Q: What does r2SCAN give for Fe2VAl [Fm-3m]?
A: The density is 6.96 g/cm³, the energy above competing phases is -43 meV/atom and the cohesive energy is 4.66 eV/atom.

Task: estimate the r2SCAN result for orthorhombic Ca2Cu3 [Cmcm, no. 63].
Answer: density 4.26 g/cm³, energy above competing phases 29 meV/atom, cohesive energy 3.25 eV/atom and states at Fermi level 0.46 per eV per atom

Task: estimate the r2SCAN result for CaZnGa [Imm2].
Answer: density 4.70 g/cm³, energy above competing phases -12 meV/atom, cohesive energy 2.62 eV/atom and states at Fermi level 0.32 per eV per atom

Q: What does r2SCAN give for tetragonal ZrAg2 [I4/mmm, no. 139]?
A: The density is 8.99 g/cm³, the cohesive energy is 3.86 eV/atom and the states at Fermi level is 0.287 per eV per atom.

Q: What does r²SCAN+rVV10 give for NaBiGeTe3 [P3m1]?
A: The density is 6.25 g/cm³, the energy above competing phases is 32 meV/atom and the cohesive energy is 2.96 eV/atom.

Q: What does r²SCAN+rVV10 give for monoclinic Y3S4 [C2/m, no. 12]?
A: The density is 3.97 g/cm³, the energy above competing phases is 45 meV/atom, the cohesive energy is 5.99 eV/atom and the states at Fermi level is 0.17 per eV per atom.

Task: estimate the r2SCAN result for CuAl5S8 [F-43m].
Answer: density 3.06 g/cm³, energy above competing phases -11 meV/atom and cohesive energy 4.43 eV/atom
In the lab, Cu0.5Al2.5S4 (alloy, spinel, Fd-3m) shows a density of 3.06 g/cm³ (X-ray density).

Task: estimate the r2SCAN result for Mn4FeGa5 [P4/mmm].
Answer: density 7.48 g/cm³, energy above competing phases 17 meV/atom, cohesive energy 3.37 eV/atom and states at Fermi level 0.39 per eV per atom

Task: estimate the r2SCAN result for Pd5AlSb [Pnma].
Answer: density 10.36 g/cm³, energy above competing phases 37 meV/atom, cohesive energy 4.36 eV/atom and states at Fermi level 0.38 per eV per atom

Task: estimate the r2SCAN result for BaCuSb [P63/mmc].
Answer: density 6.11 g/cm³, energy above competing phases -19 meV/atom, cohesive energy 3.67 eV/atom and states at Fermi level 0.05 per eV per atom

Task: estimate the r2SCAN result for ilmenite-type CaSnO3.
Answer: density 5.14 g/cm³, energy above competing phases 13 meV/atom and cohesive energy 5.26 eV/atom
Experiment gives CaSnO3 (perovskite type, Pnma) a density of 5.572 g/cm³ (X-ray cell volume).

Q: What does r2SCAN give for orthorhombic Ba3Pt2Zn3 [Cmcm, no. 63]?
A: The density is 7.32 g/cm³, the energy above competing phases is 20 meV/atom, the cohesive energy is 3.33 eV/atom and the states at Fermi level is 0.57 per eV per atom.

Q: What does r2SCAN give for monoclinic Zr2S3 [C2/m, no. 12]?
A: The density is 4.51 g/cm³, the energy above competing phases is -12 meV/atom, the cohesive energy is 5.92 eV/atom and the states at Fermi level is 0.47 per eV per atom.
As measured, Zr2S3 (cubic) has a density of 4.29 g/cm³ (theoretical density).

Task: estimate the r²SCAN+D4 result for rhombohedral BiSc3Te2 [R-3m, no. 166].
Answer: density 6.39 g/cm³, energy above competing phases 5 meV/atom and states at Fermi level 0.44 per eV per atom

Task: estimate the r2SCAN result for scheelite-type ZrGeO4.
Answer: density 6.00 g/cm³, energy above competing phases -12 meV/atom and cohesive energy 6.26 eV/atom

Q: What does r2SCAN give for tetragonal Hf2PdH2 [I4/mmm, no. 139]?
A: The density is 12.40 g/cm³, the energy above competing phases is 51 meV/atom, the cohesive energy is 4.85 eV/atom and the states at Fermi level is 0.71 per eV per atom.